transition-state theory on r²SCAN+rVV10 (no better than guessing on published processes) predicts that the initial uptake of HfI4 after the inhibitor acetic acid (100 Pa; a full layer wherever it stays) on clean (111) surface of copper in comparison with amorphous SiO₂ bearing 4.1 OH per square nanometer (precursor supplied at 10 Pa) (remark: this method missed its lab check on sticking probabilities; first steps on ideal surfaces, not a film's selectivity; one patch of a glass that a learned potential made; the limits are for a further step that takes 1 s or no time; the reference surface relaxed to a lower form; the slab has a lower form; this approach missed its lab check on selectivity; uptake on Cu(111) is rough; uptake on SiO2 may be too high) has a lower bound on log10(r_uptake on Cu(111) / r_uptake on SiO₂) at 150 °C of -8.3, a lower bound on log10(r_uptake on Cu(111) / r_uptake on SiO₂) at 250 °C of -7.9, an upper estimate of log10 of the uptake rate on Cu(111) relative to SiO₂ at 150 °C of -2.9 and an upper estimate of log10 of the uptake rate on Cu(111) relative to SiO₂ at 250 °C of -3.2.